Calculated properties

With r²SCAN+rVV10, we obtain for RbAuP (space group Cmce) a volume of 27.6 Å³ per atom.

Calculations on LiZn2BO4 (space group Pmn21, orthorhombic) with r²SCAN yield a volume of 9.5 Å³ per atom.